DFT results

Task: estimate the r²SCAN result for an O vacancy near the interface of amorphous HfO2 on amorphous In2O3 (2.4 Å into the amorphous In2O3 from interface 1, total charge 0, reaction: the O vacancy + H2 → 2 H on its cations) (remark: one path at one site in one model; a route with other bond changes is lower; may include a change elsewhere in the stack; not checked against measurements).
Answer: reverse barrier 0.98 eV

Task: estimate the B3LYP-D4/C-PCM with no outer waters result for aqueous [Ir(NH3)(H2O)5]³⁺ (octahedral, singlet).
Answer: d(Ir–NH3) 2.052 Å, shortest Ir–OH2 bond length 2.064 Å and longest Ir–OH2 bond length 2.105 Å

Task: estimate the r2SCAN+rVV10 result for the reaction N-H* + Ru(tmm)(CO)3 → N-Ru(CO)3(tmm·H)* (Ru(tmm)(CO)3 = tricarbonyl(trimethylenemethane)ruthenium) on amorphous Si2N2O slab bearing NH2 (1.7 nm⁻²), OH (3.4 nm⁻²) and NH (3.4 nm⁻²) (surface cell area 1.18 nm²) (remark: its edge-sharing tetrahedra may be unusually reactive; one patch of a glass that a learned potential made; the slab has a lower form).
Answer: length of the H-C bond created by the reaction, measured in the product 1.09 Å and length of the Ru-N bond created by the reaction, measured in the product 2.14 Å

Q: What does ωB97M(2)//PBE0-D3(BJ) give for the gas-phase reaction SbH3 → SbH + H2 (remark: not checked against measurements)?
A: The enthalpy of reaction at 298 K is 106.6 kJ mol⁻¹.

Q: What does transition-state theory on rev-vdW-DF2//r2SCAN+rVV10 give for Hf(NO3)4 adsorbed on a full inhibitor layer of bis(dimethylamino)dimethylsilane (bound by SiMe2(NMe2)2 → SiC6H17N2* + ½ H2; 1.9 per nm²) on bare Ru(0001) (1.57 nm² cell, gas at 10 Pa) (remark: not checked against measurements; the inhibitors move aside, over an unknown barrier; with estimated vibrations)?
A: The common logarithm of the fraction of sites occupied by the intact molecule at equilibrium at 250 °C, disregarding reactions is 0.0.

Task: estimate the rev-vdW-DF2 result for N on S's site beside N on S's site in the same plane in free-standing monolayer 2H-MoS2 (remark: not checked against measurements).
Answer: E_f(q=0), references N2 gas and α-S 3.40 eV

Q: What does r2SCAN molecular dynamics give for the recoil ejection of F from the surface of Si0.5Ge0.5(100)-(2×1), with one H on each dimer atom, then modified (added HF: 0.8 per nm²) (kick along the outward normal to the F atom, which has 1 F-Si bond to the surface and lies 0.76 Å below the highest atom, 1.22 nm² cell at 0 K, one trajectory after a recoil of 8.212 eV)?
A: The local magnetic moment in the atomic spheres of the F at 64.56 fs is 0.45 Bohr magnetons and the local magnetic moment in the atomic spheres of the F at 81.06 fs is 0.49 Bohr magnetons.

Task: estimate the DFT-LDA result for polar Pca2₁ Hf0.5Zr0.5O2 containing Be on 3.12% of cation sites together with compensating O-site vacancies on 1.56% of O sites (film orientation (111), biaxial strain -2%, alloy model: one Zr16Hf15BeO63 SQS, domain state: single, tensor axes: 1 = long axis, 3 = P direction from the fluorite reference) (remark: not checked against measurements).
Answer: stiffness matrix element C44 89 GPa, stiffness matrix element C55 95 GPa and stiffness matrix element C66 128 GPa